| Formula | Symmetry | System | Functional | Remark | Calculated energy gap [eV] | experimental value |
|---|---|---|---|---|---|---|
| InGaO2 | - | isolated sheet | PBE+D3(BJ) | - | 0.9 | - |
| InGaSb2 | P3m1 | [0001] axis strained uniaxially by -4.5% | DFT-HSE06 | doubtful: the step to a band edge, which was taken from another method's bands, may not hold here | 0.0 | unstrained Ga0.5In0.5Sb (alloy, F-43m): band gap = 0.34 eV |